First-principles data

Ba2Sr2MoRuO8 in Amm2, no. 38
functional: LDA
formation energy referenced to the I4mm phases of BaSrRuO4 and BaSrMoO4: -64.15 meV atom⁻¹